formula; method; remark; substitutional palladium energy relative to the most stable palladium state there [eV]; energy difference between the substitutional Pd–vacancy pair on Ru sites and the most stable state of Pd there [eV]
Pd diffusion along the (10-11)[1-210] symmetric tilt grain boundary in hcp Ru; RPBE; the same calculation in r2SCAN missed its lab check; 0.00; 1.57